Simulation summary

Q: What does r2SCAN+rVV10 give for the added Ir atom (originally bonded to 3 Ir) carrying 2 hfac on Ir(111) with one atom added on the surface (periodic surface cell, 1.59 nm² in area)?
A: The Bader net atomic charge (NAC) of Ir is 1.08 e, the total ligand charge from Bader analysis is -2.21 e, the Δz(Ir), outward positive is 0.55 Å, the shortest bond length between the Ir atom and the surface is 2.58 Å and the number of remaining Ir–surface bonds is 1.

Q: What does r2SCAN give for Ir$_\text{Al}$ in InAl$_7$N$_8$ (Cm, No. 8) (alloy with ordered site occupancy, 4b crystallographic site with 4 adjacent nitrogen atoms, 1.90 Å away on average)?
A: The Q$_{Bader}$(Ir), q = +2 is 1.30 e, the Q$_{Bader}$(Ir), q = +1 is 1.06 e and the Q$_{Bader}$(Ir), q = 0 is 0.79 e.

Task: estimate the r2SCAN result for Ir$_\text{Al}$ in CuAu-I GaAlAs$_2$ (ordered alloy).
Answer: Q$_{Bader}$(Ir), q = +2 -0.21 e, Q$_{Bader}$(Ir), q = +1 -0.22 e and Q$_{Bader}$(Ir), q = -2 -0.38 e

Q: What does r2SCAN give for Ir$_\text{Si}$ in α-silicon nitride (6c site, 4-fold coordinated by nitrogen, average site–N distance 1.74 Å)?
A: The Q$_{Bader}$(Ir), q = -5 is -0.86 e.